Simulation summary

[GGA-PBEsol] Nb3TaN4O4 [P1]: average nearest-neighbor distance around Nb (CN = 7) = 2.087 angstrom
[GGA-PBE] WNbHf2O8 [P1]: average nearest-neighbor distance around Nb (CN = 7) = 2.120 angstrom